Simulation summary

vdW-DF-cx gives TlAc2I2 (thallium actinium iodide) in P-3m1, trigonal a calculated E_gap of 0.00 eV.